{"formula": "rhombohedral AgAu3Sn3", "sg": "R-3", "xc": "DFT-r2SCAN", "shear modulus of elasticity [GPa]": 12.6, "Young's modulus of elasticity [GPa]": 35.6, "Poisson's ratio (μ)": 0.41, "ρ [g/cm3]": 10.6, "incompressibility K [GPa]": 65.1, "universal anisotropy index A^U": 3.5}
{"formula": "monoclinic Hf2Ti3In2", "sg": "C2/m", "xc": "DFT-r2SCAN", "shear modulus of elasticity [GPa]": 44.0, "Young's modulus of elasticity [GPa]": 115, "Poisson's ratio (μ)": 0.31, "ρ [g/cm3]": 8.67, "incompressibility K [GPa]": 101, "universal anisotropy index A^U": 1.9}